DFT results

When v_O^× (site 2 of 12) in monoclinic Li4Nb3Mn3Te2O16 (Cm) (28-atom cell, chemical potentials of the pure elements) is calculated with PBEsol (remark: not the ground state; doubtful: it includes the strain energy of another functional's geometry), the E_form is 3.58 eV.